film of bismuth oxytelluride (101) on indium monosulfide (010) / r²SCAN+rVV10 / work of separation per unit area 0.304 J m⁻² / shortest interfacial contact distance 3.09 Å / interface dipole potential step ΔV -0.917 eV
junction between ZnCdTe (Zn fraction 0.1875) and ZnCdTe (Zn fraction 0.3125), strained to CdTe (001) / HSE06 with spin–orbit coupling / conduction band step from the first layer to the second layer 0.0461 eV / valence band step from the second layer to the first layer -0.0432 eV / calculated bandgap of the first layer 1.28 eV / calculated bandgap of the second layer 1.29 eV
Fm-3m Au(111) on P63/mmc GaS(0001) / r²SCAN+rVV10 with HSE06 band edges (remark: this method failed a lab check: a barrier's change between two metals on one substrate) / n-type Schottky barrier 0.587 eV / p-type Schottky barrier 1.69 eV [experiment: Au on GaS: Schottky barrier for holes 0.75 eV]
film of copper(111) on zinc silicon arsenide (110) / r²SCAN+rVV10 / shortest interfacial contact distance 2.30 Å / interface dipole potential step ΔV 0.200 eV
calcium peroxide (001)/calcium selenide (100) interface, coincidence cell 2 / r²SCAN+rVV10 with HSE06 band edges / valence band step from the substrate to the film -1.54 eV / conduction band step from the substrate to the film 0.728 eV
Im-3m Nb(110) on F-43m AlSb(110) / r²SCAN+rVV10 (remark: this method failed a lab check: work of separation) / work of separation per unit area 2.35 J m⁻²
monolayer palladium diselenide in contact with niobium diselenide / r²SCAN+rVV10 / work of separation without relaxation 0.306 J m⁻² / height of the monolayer above the substrate surface 3.10 Å / WF of the contact 5.79 eV / vacuum level (VL) shift due to the added sheet -0.351 eV
film of potassium lutetium sulfide (10-14) on potassium zinc fluoride (110) / r²SCAN+rVV10 / work of separation per unit area 0.704 J m⁻² / shortest interfacial contact distance 2.15 Å / interface dipole potential step ΔV 0.311 eV
(100)-oriented zircon-type scandium phosphate surface / r2SCAN meta-GGA / ionization potential (IP) 7.93 eV
monolayer antimonene on CoSi2(110) / r²SCAN+rVV10 with HSE06 band edges (remark: the sheet didn't stay whole; this method failed a lab check: a barrier's change between two contacts, against spectra) / n-type Schottky barrier 0.910 eV / p-type Schottky barrier 0.560 eV
I-42m Cu2HgGeS4(001) on P-31m SrSb2O6(10-12) / r²SCAN+rVV10 / work of separation per unit area 0.713 J m⁻² / shortest interfacial contact distance 1.93 Å / interface dipole potential step ΔV -0.338 eV
film of rhombohedral lanthanum aluminate (01-12) on CaMg2As2(0001) / r²SCAN+rVV10 / shortest interfacial contact distance 1.93 Å
rhombohedral Rb2HfTe3O12 (space group #166) / r2SCAN meta-GGA / modulus of rigidity 85 GPa / Young's modulus E 207 GPa
film of cubic carbon(110) on cubic cadmium sulfide (110) / r²SCAN+rVV10 / shortest interfacial contact distance 1.85 Å
film of Bi3Se4(0001) on copper(111) / r²SCAN+rVV10 / work of separation per unit area 1.07 J m⁻² / shortest interfacial contact distance 2.53 Å / work function of the film minus that of the substrate -0.140 eV
film of PtTe(0001) on gallium(001) / r²SCAN+rVV10 / work of separation per unit area 0.682 J m⁻² / shortest interfacial contact distance 2.86 Å / work function of the film minus that of the substrate 0.456 eV
film of RbDyS2(10-11) on CaCd2As2(0001), coincidence cell 2 / r²SCAN+rVV10 / work of separation per unit area 0.457 J m⁻² / shortest interfacial contact distance 2.64 Å / interface dipole potential step ΔV -1.98 eV
Fm-3m SrTe(100) on Fd-3m Si(111) / r²SCAN+rVV10 with HSE06 band edges / valence band step from the substrate to the film -1.25 eV / conduction band step from the substrate to the film -0.168 eV
WSTe on PtSe2 / r²SCAN+rVV10 with HSE06 band edges (remark: this method failed a lab check: barrier for holes) / valence band step from the top layer to the bottom layer -1.04 eV
β-Ga2O3/β-Al1.5In0.5O3 on β-Al0.25Ga1.75O3(001) / a dielectric-dependent hybrid with spin–orbit coupling (remark: this method failed a lab check: barrier for holes) / valence band step from the second layer to the first layer 0.233 eV
SrFI on BiITe / HSE06 with r²SCAN's spin-orbit shift / calculated bandgap of the bottom layer 1.17 eV / calculated bandgap of the top layer 5.42 eV
P63/mmc Mg(0001) on P6/mmm LaZn5(0001) / r²SCAN+rVV10 / work of separation per unit area 2.29 J m⁻² / shortest interfacial contact distance 2.76 Å / work function of the film minus that of the substrate -0.853 eV
Ge/Si0.84375Ge0.15625 on Ge(001) / HSE06 with spin–orbit coupling / conduction band step from the first layer to the second layer -0.645 eV / valence band step from the second layer to the first layer 0.440 eV / calculated bandgap of the first layer 0.716 eV / calculated bandgap of the second layer 0.510 eV
film of Ti2AlN(0001) on gold(111) / r²SCAN+rVV10 / work of separation per unit area 4.79 J m⁻² / shortest interfacial contact distance 2.78 Å / work function of the film minus that of the substrate -0.361 eV
P63/mmc Er(0001) on P63mc AlN(0001)A / r²SCAN+rVV10 with HSE06 band edges (remark: this method failed a lab check: a barrier's change between two metals on one substrate; 4f levels left out) / n-type Schottky barrier 2.88 eV / p-type Schottky barrier 2.76 eV
TmMg(110)/niobium pentoxide (100) interface / r²SCAN+rVV10 with HSE06 band edges (remark: this method failed a lab check: a barrier's change between two metals on one substrate; 4f levels left out) / n-type Schottky barrier 0.465 eV / p-type Schottky barrier 3.64 eV
P6222 NbSi2(10-11) on Immm Rb2PtS2(011) / r²SCAN+rVV10 with HSE06 band edges (remark: this method failed a lab check: a barrier's change between two metals on one substrate) / n-type Schottky barrier 1.40 eV / p-type Schottky barrier 1.01 eV
Pnma Co2Si(100) on P21/m PbTi3O7(100), fit 3 / r²SCAN+rVV10 with HSE06 band edges (remark: this method failed a lab check: a barrier's change between two metals on one substrate) / n-type Schottky barrier 0.635 eV / p-type Schottky barrier 2.65 eV
aluminum(110)/calcium molybdate (112) interface / r²SCAN+rVV10 with HSE06 band edges (remark: this method failed a lab check: a barrier's change between two metals on one substrate) / n-type Schottky barrier 0.403 eV / p-type Schottky barrier 4.42 eV
film of tantalum diboride (10-12) on scandium nitride (100) / r²SCAN+rVV10 / shortest interfacial contact distance 2.05 Å / interface dipole potential step ΔV 0.685 eV
magnesium germanium arsenide (110)/AlGaAs2(100) [zincblende (110)] interface / r²SCAN+rVV10 with HSE06 band edges / valence band step from the substrate to the film -0.0498 eV / conduction band step from the substrate to the film -0.287 eV
Ta2PdSe6 homobilayer / r²SCAN+rVV10 / normal stiffness per unit area 60.2 GPa/nm / interlayer sliding stiffness 21.9 GPa/nm / interlayer gap measured between outermost atom centers 2.39 Å